Computed values

rhombohedral BaCeO3 in R-3c / r2SCAN / theoretical density 6.30 g/cm^3 [lab value: BaCeO3 (tetragonal): density = 6.363 g/cm³]
K3TaF8 in P63mc / r²SCAN + spin-orbit coupling / r2SCAN-calculated gap including spin-orbit effects 4.33 eV